The recoil ejection of Cl from the surface of Si(111):H (1 H per top Si) after H → Cl exchange at 2.6 sites/nm² (outward normal impulse on an outermost chlorine atom bound to 1 surface silicon atom, 1.15 nm² simulation cell at 0 K) was studied in DFT (r2SCAN) (remark: on a coarse k-mesh that may miss the band edges), where its theoretical slab band gap before the recoil equals 1.45 eV.

Within DFT (r2SCAN), the recoil ejection of H from the surface of Si0.5Ge0.5(100), with OH on each dimer's Si and H on its Ge, on alternate sides of the row (outward normal impulse on an outermost hydrogen atom bound to 1 surface oxygen atom, 1.22 nm² simulation cell at 0 K) (remark: on a coarse k-mesh that may miss the band edges) is found to have a theoretical slab band gap before the recoil of 1.52 eV.

The recoil ejection of O from the surface of rearranged form of bare monoclinic HfO2(001) (kick 25° from the outward normal at a random open azimuth to the O atom, which has 2 O-Hf bonds to the surface and is outermost, 1.06 nm² cell at 0 K) was studied in DFT (r2SCAN) (remark: on a coarse k-mesh that may miss the band edges), where its theoretical slab band gap before the recoil equals 4.29 eV.

Within DFT (r2SCAN), the recoil ejection of Al from the surface of bare α-Al2O3(0001) (kick 25° from the outward normal at a random open azimuth to the Al atom, which has 3 Al-O bonds to the surface and is outermost, 1.37 nm² cell at 0 K) (remark: on a coarse k-mesh that may miss the band edges) is found to have a theoretical slab band gap before the recoil of 5.41 eV.

The recoil ejection of CH3 from the surface of amorphous SiO2 with 4.1 Si-CH3 per nm² (entire CH3 fragment knocked perpendicularly away from the surface, initially held by 1 C–Si bond with its C atom 0.82 Å lower than the highest atom, lateral cell area 1.45 nm², 0 K) was studied in DFT (r2SCAN) (remark: a learned potential made the glass; on a coarse k-mesh that may miss the band edges), where its theoretical slab band gap before the recoil equals 6.20 eV.

Within DFT (r2SCAN), the recoil ejection of H from the surface of (10-10) surface of β-Si3N4 bearing 4.5 NH2 and 4.5 NH per nm² (outward normal impulse on an outermost hydrogen atom bound to 1 surface nitrogen atom, 1.32 nm² simulation cell at 0 K) (remark: on a coarse k-mesh that may miss the band edges) is found to have a theoretical slab band gap before the recoil of 4.38 eV.

The recoil ejection of P from the surface of bare (110)-oriented GaP surface (P atom 0.01 Å below the topmost atom, with 3 P-Ga bonds to the surface, recoil along the outward surface normal, 1.25 nm² cell, 0 K) was studied in DFT (r2SCAN) (remark: on a coarse k-mesh that may miss the band edges), where its theoretical slab band gap before the recoil equals 1.87 eV.

The (110) surface of InSb (F-43m) (18.5 Å slab, relaxed in the 1×1 cell, cut between atomic planes 2.32 Å apart, with In and Sb outermost on both sides) was studied in DFT (r2SCAN) (remark: on a k-mesh that may miss the band edges), where its theoretical band gap Eg of the slab (surface states included) equals 0.63 eV.

Cleavage fracture along a (10-10) sheet of N_i defects in AlN (P63mc) (wurtzite structure, 1.62 N per nm² or 1 per 4 primitive cells of the plane, neutral cell, cut between atomic planes 1.79 Å apart, with Al and N outermost on both sides, with N on the relaxed surface after cleaving) was studied in DFT (r2SCAN) (remark: may depend on the slab's thickness; on a k-mesh that may miss the band edges), where its theoretical band gap Eg of the slab (surface states included) equals 1.81 eV.

The (110) surface of AlAs (F-43m) (18.1 Å slab, relaxed in the 1×1 cell, cut between atomic planes 2.01 Å apart, with Al and As outermost on both sides) was studied in DFT (r2SCAN) (remark: on a k-mesh that may miss the band edges), where its theoretical band gap Eg of the slab (surface states included) equals 1.32 eV.

NaCl (111) (Fm-3m) (16.2 Å slab with stepped termination, surface cell a = 7.92 Å, b = 7.92 Å, γ = 60°) was studied in DFT (r2SCAN) (remark: may depend on the slab's thickness; on a k-mesh that may miss the band edges), where its theoretical band gap Eg of the slab (surface states included) equals 5.40 eV.